r2SCAN meta-GGA gives Cd6Si6O17(OH)2 (space group No. 2) an average volume of cadmium atoms by Bader partitioning of 15.2 Å3, an average volume of hydrogen atoms by Bader partitioning of 2.8 Å3, an average volume of silicon atoms by Bader partitioning of 2.8 Å3 and an average volume of oxygen atoms by Bader partitioning of 16.2 Å3. r2SCAN meta-GGA gives Ag5Au5Sn2 (space group No. 12) an average volume of silver atoms by Bader partitioning of 16.6 Å3, an average volume of gold atoms by Bader partitioning of 20.2 Å3 and an average volume of tin atoms by Bader partitioning of 18.2 Å3. r2SCAN meta-GGA gives CaCrIrO6 (space group No. 163) an average volume of calcium atoms by Bader partitioning of 12.3 Å3, an average volume of chromium atoms by Bader partitioning of 6.6 Å3, an average volume of iridium atoms by Bader partitioning of 10.9 Å3 and an average volume of oxygen atoms by Bader partitioning of 13.5 Å3. r2SCAN meta-GGA predicts that CuSnAsSe3 (space group No. 11) has an average volume of copper atoms by Bader partitioning of 13.1 Å3, an average volume of tin atoms by Bader partitioning of 23.9 Å3, an average volume of arsenic atoms by Bader partitioning of 19.1 Å3 and an average volume of selenium atoms by Bader partitioning of 29.2 Å3.